DFT results

r²SCAN predicts that tetragonal GaCs$_{2}$H$_{4}$I [P4/nbm] has a D$_{calc}$ of 3.62 g/cm3, a ΔE vs. competing phases of 22 meV atom⁻¹ and a crystal binding energy relative to isolated atoms of 2.48 eV/atom. r²SCAN predicts that rhombohedral barium scandium niobium oxide (Ba$_{2}$ScNbO$_{6}$) [R$\bar{3}$m] has a D$_{calc}$ of 5.99 g/cm3, a ΔE vs. competing phases of 21 meV atom⁻¹ and a crystal binding energy relative to isolated atoms of 6.56 eV/atom. r²SCAN+rVV10 predicts that triclinic B$_{32}$O$_{27}$S$_{14}$ [P1] has a D$_{calc}$ of 2.44 g/cm3, a ΔE vs. competing phases of 61 meV atom⁻¹ and a crystal binding energy relative to isolated atoms of 6.12 eV/atom. r²SCAN+U gives NiPdPt2O6 [Cmmm] a D$_{calc}$ of 9.75 g/cm3 and a ΔE vs. competing phases of -23 meV atom⁻¹. r²SCAN gives B2 CoFe [Pm$\bar{3}$m] a D$_{calc}$ of 8.34 g/cm3, a ΔE vs. competing phases of -21 meV atom⁻¹, a crystal binding energy relative to isolated atoms of 4.91 eV/atom and a DOS at the Fermi level of 0.32 per eV per atom. In experiments on it, the density is 8.23 g/cm³ (wairauite, calculated from X-ray cell). r²SCAN predicts that cubic holmium gold antimonide (Ho$_{3}$Au$_{5}$Sb$_{4}$) [P$\bar{4}$3m] has a D$_{calc}$ of 10.97 g/cm3 and a DOS at the Fermi level of 0.442 per eV per atom. r²SCAN gives monoclinic ruthenium vanadium oxide (RuVO$_{4}$) [Cm] a D$_{calc}$ of 5.84 g/cm3, a ΔE vs. competing phases of 9 meV atom⁻¹, a crystal binding energy relative to isolated atoms of 5.63 eV/atom and a DOS at the Fermi level of 0.20 per eV per atom. r²SCAN gives triclinic cesium manganese sulfide (CsMnS$_{2}$) [P$\bar{1}$] a D$_{calc}$ of 3.37 g/cm3, a ΔE vs. competing phases of 48 meV atom⁻¹ and a crystal binding energy relative to isolated atoms of 3.62 eV/atom. r²SCAN+rVV10 predicts that rhombohedral rubidium silver lanthanum selenide (RbAgLa$_{2}$Se$_{4}$) [R3m] has a D$_{calc}$ of 5.27 g/cm3 and a crystal binding energy relative to isolated atoms of 4.67 eV/atom. GGA-PBE predicts that orthorhombic lithium magnesium nickel oxide (LiMgNi$_{2}$O$_{4}$) [Imma] has a D$_{calc}$ of 4.86 g/cm3, a ΔE vs. competing phases of 87 meV atom⁻¹, a crystal binding energy relative to isolated atoms of 4.59 eV/atom and a DOS at the Fermi level of 0.33 per eV per atom. r²SCAN gives orthorhombic tantalum tungsten iron boride (TaWFe$_{2}$B$_{2}$) [Pmn2$_{1}$] a D$_{calc}$ of 12.79 g/cm3, a crystal binding energy relative to isolated atoms of 6.71 eV/atom and a DOS at the Fermi level of 0.382 per eV per atom. r²SCAN+rVV10 predicts that orthorhombic rhenium(IV) fluoride [Fdd2] has a D$_{calc}$ of 6.70 g/cm3, a ΔE vs. competing phases of -10 meV atom⁻¹ and a crystal binding energy relative to isolated atoms of 4.52 eV/atom. Experiment gives ReF4 (phase not stated) a density of 7.49 g/cm³. r²SCAN predicts that monoclinic samarium platinum antimonide (Sm$_{3}$Pt$_{7}$Sb$_{4}$) [C2/m] has a D$_{calc}$ of 13.27 g/cm3, a ΔE vs. competing phases of 28 meV atom⁻¹ and a DOS at the Fermi level of 0.44 per eV per atom. r²SCAN+rVV10 predicts that YOCl [R-3m] has a D$_{calc}$ of 4.05 g/cm3, a ΔE vs. competing phases of -106 meV atom⁻¹ and a crystal binding energy relative to isolated atoms of 6.34 eV/atom. GGA-PBE gives orthorhombic sodium lithium arsenide (Na$_{6}$Li$_{3}$As) [Pmmn] a D$_{calc}$ of 1.37 g/cm3, a ΔE vs. competing phases of 72 meV atom⁻¹, a crystal binding energy relative to isolated atoms of 1.65 eV/atom and a DOS at the Fermi level of 0.35 per eV per atom. r²SCAN predicts that rutile-type beryllium difluoride has a D$_{calc}$ of 3.46 g/cm3 and a crystal binding energy relative to isolated atoms of 5.09 eV/atom. Measurements on BeF2 (amorphous) find a density of 1.986 g/cm³ (298 K). Measurements on BeF2 (phase not stated) find a cohesive energy of 5.187 eV per atom.